Computed values

With PBE+D3(BJ), we obtain for indium phosphide (+2.4% strain along [001], no Poisson relaxation) an E_strain of 4.127 meV atom⁻¹ and an axial stress under uniaxial loading (tensile positive) of 2.150 GPa.
Calculations on InGaAsSb in Pmm2 (-2.4% strain applied along the [100] axis) with DFT (PBE) yield an E_strain of 3.963 meV atom⁻¹ and an axial stress under uniaxial loading (tensile positive) of -1.742 GPa.
Calculations on BaCaTiO₄ in I4mm ((100) biaxial strain, ε = +1.6%) with MACE-MPA-0 (machine-learned potential) yield an E_strain of 3.944 meV atom⁻¹ and a ⟨σ_∥⟩ (tension positive) of 2.640 GPa.
With MEAM (force field), we obtain for NiFe in P4/mmm (+4.5% [001]/[110] shear strain) an E_strain of 6.329 meV atom⁻¹ and a σ_shear of 3.962 GPa.
Calculations on rhombohedral barium titanate (+0.8% strain applied along the [0001] axis) with DFT (PBE) yield an E_strain of 0.434 meV atom⁻¹ and an axial stress under uniaxial loading (tensile positive) of 1.458 GPa.
With PET-OMat-S (machine-learned potential), we obtain for MnFe3 in R-3m (+1% biaxial strain in the (11-20) plane, other dimensions held) an E_strain of 2.803 meV atom⁻¹ and a ⟨σ_∥⟩ (tension positive) of 3.812 GPa.
With DFT (PBEsol), we obtain for Ga₃AlSb₄ in Pmm2 (+0.75% strain applied along the [010] axis) an E_strain of 0.348 meV atom⁻¹ and an axial stress under uniaxial loading (tensile positive) of 0.573 GPa.
Calculations on Cu₄In₃GaO₈ in P2/m (+3% strain applied along the [100] axis) with PET-OMAD-S (machine-learned potential) yield an E_strain of 4.894 meV atom⁻¹ and an axial stress under uniaxial loading (tensile positive) of 4.013 GPa.